Simulation summary

gaseous Ru(OAc)2⁺, quartet, cation of: bis(acetato)ruthenium / r2SCAN-D4//ωB97X-D3(BJ) / relative electronic energy of the doublet state (quartet = 0): 0.33 eV
gaseous ReCl3⁺, quartet, cation of: rhenium trichloride / ωB97M-V//ωB97X-D3(BJ) (remark: the doublet is spin-contaminated, so the true gap may differ much) / relative electronic energy of the doublet state (quartet = 0): 0.49 eV
gaseous ReOF⁺, quartet, cation of: fluorooxorhenium / r2SCAN-D4//ωB97X-D3(BJ) (remark: the doublet is spin-contaminated, so the true gap may differ much) / relative electronic energy of the doublet state (quartet = 0): 0.42 eV
gaseous PtO⁺, quartet, cation of: platinum monoxide / r2SCAN-D4//ωB97X-D3(BJ) (remark: the doublet is spin-contaminated, so the true gap may differ much) / relative electronic energy of the doublet state (quartet = 0): 0.15 eV
gaseous Mo(iPrCp)2⁺, quartet, cation of: bis(isopropylcyclopentadienyl)molybdenum / PBE0-D3(BJ)//ωB97X-D3(BJ) / relative electronic energy of the doublet state (quartet = 0): 0.28 eV
gaseous WHCl2, name: dichlorohydridotungsten / r2SCAN-D4//ωB97X-D3(BJ) (remark: the doublet is spin-contaminated, so the true gap may differ much) / relative electronic energy of the doublet state (quartet = 0): 0.41 eV
gaseous Ta(NEtMe)⁺, quartet, rearranged, cation of: (ethylmethylamido)tantalum / ωB97M-V//ωB97X-D3(BJ) (remark: the doublet is spin-contaminated, so the true gap may differ much; a ground state's spin is unsure) / relative electronic energy of the doublet state (quartet = 0): 0.04 eV
gaseous WO(OH), name: hydroxooxotungsten / B2GP-PLYP-D3(BJ)//ωB97X-D3(BJ) (remark: the doublet is spin-contaminated, so the true gap may differ much) / relative electronic energy of the doublet state (quartet = 0): 0.37 eV
gaseous NbF⁺, quartet, cation of: niobium monofluoride / ωB97M-V//ωB97X-D3(BJ) (remark: the doublet is spin-contaminated, so the true gap may differ much) / relative electronic energy of the doublet state (quartet = 0): 0.58 eV
gaseous CoO(OH)2, name: dihydroxooxocobalt / B2GP-PLYP-D3(BJ)//ωB97X-D3(BJ) (remark: the doublet is spin-contaminated, so the true gap may differ much) / relative electronic energy of the doublet state (quartet = 0): 0.36 eV
gaseous ReO(OH)⁺, quartet, cation of: hydroxooxorhenium / r2SCAN-D4//ωB97X-D3(BJ) (remark: the doublet is spin-contaminated, so the true gap may differ much) / relative electronic energy of the doublet state (quartet = 0): 0.46 eV
gaseous RhCl3⁺, quartet, cation of: rhodium trichloride / B2GP-PLYP-D3(BJ)//ωB97X-D3(BJ) (remark: a ground state's spin is unsure) / relative electronic energy of the doublet state (quartet = 0): 0.19 eV
gaseous Re(O)Me⁻, quartet, anion of: methyloxorhenium / r2SCAN-D4//ωB97X-D3(BJ) (remark: a ground state's spin is unsure) / relative electronic energy of the doublet state (quartet = 0): -0.05 eV
gaseous RhS2, name: rhodium disulfide / PBE0-D3(BJ)//ωB97X-D3(BJ) (remark: the doublet is spin-contaminated, so the true gap may differ much; a ground state's spin is unsure; a species has a lower, rearranged form) / relative electronic energy of the doublet state (quartet = 0): 0.04 eV
gaseous CuO2, name: copper dioxide / B2GP-PLYP-D3(BJ)//ωB97X-D3(BJ) (remark: the doublet is spin-contaminated, so the true gap may differ much; a ground state's spin is unsure) / relative electronic energy of the doublet state (quartet = 0): 0.12 eV
gaseous W(PF3)2⁺, quartet, cation of: bis(trifluorophosphine)tungsten / PBE0-D3(BJ)//ωB97X-D3(BJ) (remark: the doublet is spin-contaminated, so the true gap may differ much; a ground state's spin is unsure) / relative electronic energy of the doublet state (quartet = 0): 0.63 eV
gaseous IrF2, name: iridium difluoride / B2GP-PLYP-D3(BJ)//ωB97X-D3(BJ) (remark: the doublet is spin-contaminated, so the true gap may differ much) / relative electronic energy of the doublet state (quartet = 0): 0.36 eV
gaseous RhFCl, name: chlorofluororhodium / ωB97M-V//ωB97X-D3(BJ) (remark: the doublet is spin-contaminated, so the true gap may differ much) / relative electronic energy of the doublet state (quartet = 0): 0.48 eV
gaseous Co(allyl)⁻, quartet, anion of: (allyl)cobalt / PBE0-D3(BJ)//ωB97X-D3(BJ) (remark: the doublet is spin-contaminated, so the true gap may differ much; a ground state's spin is unsure) / relative electronic energy of the doublet state (quartet = 0): 0.22 eV
gaseous IrBr⁻, quartet, anion of: iridium monobromide / ωB97M-V//ωB97X-D3(BJ) (remark: a ground state's spin is unsure) / relative electronic energy of the doublet state (quartet = 0): 0.09 eV
gaseous PdOBr, name: bromooxopalladium / ωB97M-V//ωB97X-D3(BJ) (remark: the doublet is spin-contaminated, so the true gap may differ much) / relative electronic energy of the doublet state (quartet = 0): 0.35 eV
gaseous WCl2(OH), name: dichloro(hydroxo)tungsten / ωB97M-V//ωB97X-D3(BJ) (remark: the doublet is spin-contaminated, so the true gap may differ much) / relative electronic energy of the doublet state (quartet = 0): 0.34 eV
gaseous IrO, name: iridium monoxide / r2SCAN-D4//ωB97X-D3(BJ) (remark: the doublet is spin-contaminated, so the true gap may differ much; a ground state's spin is unsure) / relative electronic energy of the doublet state (quartet = 0): -0.04 eV
gaseous RhF(OH), name: fluoro(hydroxo)rhodium / PBE0-D3(BJ)//ωB97X-D3(BJ) (remark: the doublet is spin-contaminated, so the true gap may differ much) / relative electronic energy of the doublet state (quartet = 0): 0.33 eV
gaseous Mo(CO)2(N2)⁺, quartet, cation of: dicarbonyl(dinitrogen)molybdenum / B2GP-PLYP-D3(BJ)//ωB97X-D3(BJ) (remark: a ground state's spin is unsure) / relative electronic energy of the doublet state (quartet = 0): 0.03 eV
gaseous NiCl2(NMe3)⁺, quartet, in loosely held pieces, cation of: dichloro(trimethylamine)nickel / PBE0-D3(BJ)//ωB97X-D3(BJ) (remark: the doublet is spin-contaminated, so the true gap may differ much) / relative electronic energy of the doublet state (quartet = 0): 0.59 eV
gaseous IrMeCl2⁺, quartet, cation of: dichloro(methyl)iridium / r2SCAN-D4//ωB97X-D3(BJ) (remark: a ground state's spin is unsure) / relative electronic energy of the doublet state (quartet = 0): 0.06 eV
gaseous RuH2⁺, quartet, rearranged, cation of: ruthenium dihydride / ωB97M-V//ωB97X-D3(BJ) (remark: the doublet is spin-contaminated, so the true gap may differ much) / relative electronic energy of the doublet state (quartet = 0): 0.52 eV
gaseous Os(OH)4⁻, quartet, anion of: tetrahydroxoosmium / B2GP-PLYP-D3(BJ)//ωB97X-D3(BJ) (remark: the doublet is spin-contaminated, so the true gap may differ much) / relative electronic energy of the doublet state (quartet = 0): 0.58 eV
gaseous VOCl⁻, quartet, anion of: chlorooxovanadium / PBE0-D3(BJ)//ωB97X-D3(BJ) (remark: the doublet is spin-contaminated, so the true gap may differ much) / relative electronic energy of the doublet state (quartet = 0): 0.58 eV
gaseous MoCl3(NMe2)⁻, quartet, anion of: trichloro(dimethylamido)molybdenum / B2GP-PLYP-D3(BJ)//ωB97X-D3(BJ) / relative electronic energy of the doublet state (quartet = 0): 0.52 eV
gaseous RuFCl⁺, quartet, cation of: chlorofluororuthenium / PBE0-D3(BJ)//ωB97X-D3(BJ) (remark: the doublet is spin-contaminated, so the true gap may differ much) / relative electronic energy of the doublet state (quartet = 0): 0.50 eV